Simulation summary

crystal	space group	system	method	remark	result	measured
orthorhombic ZnGeN2	-	biaxially strained by +2.25% in the (001) plane	optB86b-vdW	-	theoretical band-gap energy 1.73 eV	unstrained ZnGeN2 (Pna21): band gap = 3.4 eV (direct)
NiCu	Pmma	-	SevenNet-l3i5 (machine-learned potential)	-	formation energy from the elements 0.03 eV atom⁻¹	-
Hf2RuN	Immm	-	PBEsol+SOC	-	electronic density of states near the Fermi level (within about 0.2 eV) 0.809 states/eV per atom	-
SrAgO2	P4/mmm	-	SevenNet-l3i5 (machine-learned potential)	-	formation energy from the elements -1.46 eV atom⁻¹	-
Ga2SnGeSe2	Cm	-	HSE06+D3(BJ)	doubtful: it includes the strain energy of another functional's geometry	ΔE_mix vs. R-3m GaGeSe and R-3m GaSnSe -4.261 meV atom⁻¹	-
Sr4ZnCdP2As2	Pm	-	rSCAN	-	theoretical smallest valence-to-conduction band gap at the same k-point 0.733 eV	-
rock-salt SnAs	Fm-3m	at 4 GPa	DFT-LDA	-	electronic density of states near the Fermi level (within about 0.2 eV) 0.292 states/eV per atom; average vF 15.80 10⁵ m/s	-
Hf2TaN2	R-3m	-	WC	-	electronic density of states near the Fermi level (within about 0.2 eV) 0.368 states/eV per atom	-
Pd3Ag2Sn	P2/m	-	r2SCAN meta-GGA	-	cell length a 4.285 Å; b-axis length 3.712 Å; lattice constant c 6.592 Å; theoretical density 10.95 g/cm³; average nearest-neighbor distance ⟨dNN⟩ 2.761 Å; mean Ag–neighbor distance (12 nearest neighbors) 2.873 Å	-
Hf2RuCu	Fm-3m	-	HSE06 hybrid DFT	-	volume 17.0 Å³ per atom	-
Cu2SnTe3	Imm2	biaxially strained by +2% in the (010) plane	r2SCAN meta-GGA	-	maximum distance from Cu to its first-shell neighbors 2.606 Å; strain component in the direction normal to (010) -1.340 %	-
PbCd2SeTe2	P3m1	-	optB86b-vdW	-	electronic density of states near the Fermi level (within about 0.2 eV) 0.143 states/eV per atom	-
Cs2BaCa2Se4	C2/m	-	r2SCAN meta-GGA	doubtful	hole eff. mass (directional harmonic avg.) 1.442 mₑ	-
CaCuNiP2	I-4m2	-	HSE12s+SOC	-	volume 14.7 Å³ per atom	-
CdSnS2	P4/mmm	-	rVV10	-	theoretical density 5.278 g/cm³; average nearest-neighbor distance ⟨dNN⟩ 2.852 Å; cell length a 4.035 Å; lattice constant c 5.704 Å; avg. NN distance at the Cd site (3 neighbors) 2.853 Å	-
CaCu4In	F-43m	-	DFT (PBEsol)	without LO-TO splitting	highest Γ-point phonon frequency 257 cm^-1	-
Pb2FeNbO6	P4/mmm	-	mBEEF	-	volume 12.9 Å³ per atom	-
La2PtAu	R-3m	-	HSE06 hybrid DFT	-	volume 28.9 Å³ per atom	-
SrCaAuBi	F-43m	-	WC	-	theoretical band-gap energy 0.23 eV	-
BeOsGe	I4mm	-	HSE06 hybrid DFT	-	theoretical band-gap energy 1.02 eV	-
AgSn	P21/m	-	HSE06 hybrid DFT	-	electronic density of states near the Fermi level (within about 0.2 eV) 0.331 states/eV per atom; average vF 10.23 10⁵ m/s	-
K2LaYO4	P2/m	+3.38% [010]/[001] shear strain	DFT-LDA	-	theoretical band-gap energy 3.45 eV	-
Hf3ZrCN3	Pm-3m	+1.6% biaxial strain in the (110) plane	DFT (PBEsol)	-	electronic density of states near the Fermi level (within about 0.2 eV) 0.281 states/eV per atom; strain energy Es 10.32 meV atom⁻¹; half-trace of the in-plane stress tensor (compression negative) 8.601 GPa	-
Ba2Rh2Zn	R-3m	-	AM05	doubtful: it includes the strain energy of another functional's geometry	formation energy from the elements -0.23 eV atom⁻¹	-
GaVO4	Fd-3m	-	HSE06 hybrid DFT	-	frequency of the lowest Γ-point optical mode (negative values denote imaginary frequencies) 119.0 cm^-1	-
Li2CdSiSe2STe	Cm	-	r2SCAN meta-GGA	-	minimum distance from Te to its nearest neighbors 2.515 Å; maximum distance from Te to its first-shell neighbors 2.826 Å	-
Hf3SnO8	I-42m	-	mBEEF	-	volume 11.1 Å³ per atom	-
PtRh3	P4/mmm	at the lattice parameters of PtAu3	DFT (PBEsol)	-	ρ0λ within the basal plane 4.218 10⁻¹⁶ Ω m²; ρ0λ along c 5.960 10⁻¹⁶ Ω m²	-
InGa2AlO6	R-3	-	DFT-LDA	-	formation energy from the elements -2.39 eV atom⁻¹	-
PbCdSnS3	P3m1	biaxially strained by +1.5% in the (0001) plane	DFT (PBEsol)	-	volume 23.3 Å³ per atom	-
BaSrIrNiO6	F-43m	-	DFT (PBEsol)	-	aggregate shear-wave velocity VS 3.036 km/s; Debye temperature from elastic wave velocities 438.1 K	-
C15 TaV2	Fd-3m	biaxially strained by -1.6% in the (111) plane	PET-MAD-S 1.6 (machine-learned potential)	-	strain energy Es 7.085 meV atom⁻¹; half-trace of the in-plane stress tensor (compression negative) -4.907 GPa	-